Calculated properties

DFT (r2SCAN) gives RbZnHTe (P21/m) a bulk modulus of 14 GPa.